Calculated properties

Compound  Symmetry  System  Method  Average outward displacement of the defect's nearest neighbors [Å]  Greatest distance moved by any host atom [Å]
hexagonal Na3Bi  P63/mmc  neutral Bi vacancy, 24-atom cell  r2SCAN  0.169  0.186